First-principles data

According to r²SCAN, the (0001) surface of Ti2Mo5 [R-3m] (12.7 Å film) has an average distance from each atom to its closest neighbor of 2.589 Å, a distance between the top and bottom atomic planes of the slab of 11.16 Å and a shortest interatomic distance of 2.419 Å. According to MS-PBEl, the (0001) surface of RuPt2Al4 [R-3m] (13.7 Å film) has a calculated energy gap of 0.0 eV. At the SOGGA level, the (101) surface of TiAu4 [I4/m] (6.7 Å thick film) shows a work function φ of 5.0 eV. At the r²SCAN level, a Ca atom occupying a Mg lattice site in BaMg2Ag4 [I4/mmm] (1 in every 8 substituted) shows an average DOS within approximately ±0.4 eV of the Fermi level of 0.377 states/eV per atom. At the HSEsol+SOC level, TiGeTe6 [C2/m] shows a calculated Eg^dir of 0.591 eV. At the HSE level, the (100) surface of Mo2Sb3 [C2/m] (11.8 Å thick film) shows a calculated energy gap of 0.0 eV. According to r²SCAN, a neutral Cu monovacancy in CuInAl4O8 [F-43m] (56-atom simulation cell, with respect to the elemental phases) has an energy of formation of 0.0 eV. According to r²SCAN+SOC, the (10-10) surface of NbMo6 [R-3] (3.4 Å thick film) has a work function φ of 4.4 eV. At the r²SCAN level, a neutral Al monovacancy in YCuAl [P-62m] (27-atom simulation cell, with respect to the elemental phases) shows an energy of formation of 2.2 eV. According to GGA-PBEsol, the (11-20) surface of Sc4Pd2AuIn [R-3m] (4.7 Å film) has an average DOS within approximately ±0.2 eV of the Fermi level of 0.931 states/eV per atom. At the GGA-PBEsol level, a Ga atom occupying a Si lattice site (next to 4 C) in Sn2Si3C2Ge3 [I-4m2] (1 in every 15 substituted) shows an average DOS within approximately ±0.4 eV of the Fermi level of 0.119 states/eV per atom. At the LDA level, a neutral Y-on-Pd antisite in YPd2Al [P63/mmc] (32-atom cell, from the pure elements) (remark: doubtful: it includes the strain energy of another functional's geometry) shows an energy of formation of 2.2 eV. At the r²SCAN level, the (001) surface of TlNiO3 [Pnma] (10.4 Å thick film) shows an average DOS within approximately ±0.2 eV of the Fermi level of 0.154 states/eV per atom, a spin polarisation of the electronic states near the Fermi level of 97.42 % and a maximum site-projected spin moment of 0.978 Bohr magnetons. At the HSEsol level, a neutral Al monovacancy (site 3 of 6) in Ru3CuAl6 [Amm2] (periodic cell with 30 atoms) shows an average DOS within approximately ±0.4 eV of the Fermi level of 0.272 states/eV per atom. At the GGA-PBEsol level, 9R-BaGeO3 [R-3m] shows a formation energy of -2.3 eV/atom. According to MACE-MPA-0 (machine-learned potential), MnCo3Ni4Al8 [I4/mmm] has a bulk modulus B0 of 164 GPa. According to rVV10, a neutral S-on-Se antisite in TiMo3S6Se2 [Pmm2] (24-atom simulation cell, with respect to the elemental phases) has an energy of formation of -0.5 eV. According to GGA-PBEsol, the (001) surface of Nb4Ru [C2/m] (8.5 Å film) has an average DOS within approximately ±0.2 eV of the Fermi level of 0.962 states/eV per atom. At the HSE12s level, the (110) surface of YHfCu4 [P4/mmm] (9.4 Å thick film) shows a work function φ of 3.8 eV. According to HSE, the (110) surface of Co3Cu2Al8 [Cmmm] (13.1 Å thick film) (remark: doubtful: it includes the strain energy of another functional's geometry) has a surface formation energy of 1.5 J m⁻². According to rev-vdW-DF2, a freestanding sheet of AgSCO3F3 [R-3] (1 layer thick) has a CBM depth below vacuum of 4.2 eV. At the r²SCAN level, a P atom occupying a N lattice site in Hf2ZrAgN [P2/m] (1 in every 6 substituted) shows an average DOS within approximately ±0.4 eV of the Fermi level of 0.551 states/eV per atom. According to GGA-PBEsol, the (100) surface of CdZnS2 [P-4m2] (9.8 Å thick film) has an ionization energy of 5.9 eV. According to r²SCAN, a P atom occupying a Se lattice site (next to 3 Ca and 3 La) in Ca2LaSe3 [P-3m1] (1 in every 12 substituted) has an a-axis length of 4.226 Å, a unit-cell parameter c of 10.45 Å, an avg. dopant–NN distance (6 neighbors) of 2.933 Å and an atomic volume change ΔΩ/Ω0 of 0.060 %. According to GGA-PBEsol, the (100) surface of VW [Cmmm] (4.6 Å thick film) has an average DOS within approximately ±0.2 eV of the Fermi level of 1.834 states/eV per atom. At the r²SCAN level, an Ag atom occupying an Ir lattice site (site 3 of 3) in La2ScIr4Ga3 [C222] (1 in every 12 substituted) shows an average DOS within approximately ±0.4 eV of the Fermi level of 0.531 states/eV per atom. At the optPBE-vdW level, the (110) surface of TiIrZn2 [F-43m] (6.5 Å thick film) (remark: doubtful: the cell's symmetry or starting geometry may have kept it from a lower structure) shows an average DOS within approximately ±0.2 eV of the Fermi level of 0.848 states/eV per atom. At the PBEsol+DMFT level, an Au atom occupying a Pt lattice site (site 3 of 4) in MnFe4Pt4Ni [P4mm] (25% Au doping) (remark: not the ground state) shows a largest persistent d-electron local moment in the paramagnet of 3.714 Bohr magnetons and a max. instantaneous d moment of 3.844 Bohr magnetons. At the vdW-DF3-opt2 level, KBa2BiO5 [Immm] shows a calculated Eg^dir of 1.675 eV. At the r²SCAN level, RbNaHgF6 [P312] (remark: doubtful: the average over energy may be far from the value at the Fermi level itself, and can even change the other way) shows an average DOS within approximately ±0.4 eV of the Fermi level of 0.623 states/eV per atom. At the r²SCAN level, a neutral Rb monovacancy in RbMgAuTe2 [C2/m] (30-atom simulation cell, with respect to the elemental phases) shows an energy of formation of 3.2 eV. According to HSE, a neutral Te-on-Zn antisite (next to 4 Te) in Zn2SeTe [Pmm2] (24-atom cell) has a calculated HOMO-LUMO energy gap ΔEHL of 0.000 eV, a total spin moment ms of the cell of 0.000 Bohr magnetons and a maximum site-projected spin moment of 0.000 Bohr magnetons.